Calculated properties

* EuFe4Al8 (space group I4/mmm), neutral O interstitial, 26-atom cell, from the pure elements: DFT (PBEsol) (remark: doubtful: a label or description may not fit the structure that was computed) ΔE_f -2.06 eV
* Al5CuTi4 (space group P3m1), neutral vacant Al site (site 4 of 5), supercell size: 40 atoms, reference: pure elements: DFT (PBEsol) ΔE_f 2.24 eV
* GeSi11 (space group R3), neutral antisite Si on the Ge sublattice, supercell size: 48 atoms, chemical potential limit: Si-rich: DFT (r2SCAN) ΔE_f 0.15 eV
* Cs2NaNbOF5 (space group I4mm), neutral Cs vacancy, 30-atom cell, from the pure elements: r2SCAN+SOC (remark: doubtful: it includes the strain energy of another functional's geometry) ΔE_f 1.38 eV
* TaW7 (space group R-3m), neutral interstitial B atom, supercell size: 32 atoms, chemical potential limit: W-rich: TM (remark: doubtful: it includes the strain energy of another functional's geometry) ΔE_f 2.03 eV
* Ag4BiIn (space group F-43m), neutral antisite Ag on the In sublattice, supercell size: 24 atoms, reference: pure elements: N12 ΔE_f 0.52 eV
* Al7NiTi4 (space group Immm), neutral vacant Ti site (next to 10 Al and 2 Ti), supercell size: 36 atoms, reference: pure elements: DFT (PBEsol) ΔE_f 2.55 eV
* La2YIn3Te6 (space group C2/m), neutral In vacancy (site 1 of 2), 36-atom cell, from the pure elements: hybrid DFT (HSE06) (remark: doubtful: it includes the strain energy of another functional's geometry) ΔE_f 0.57 eV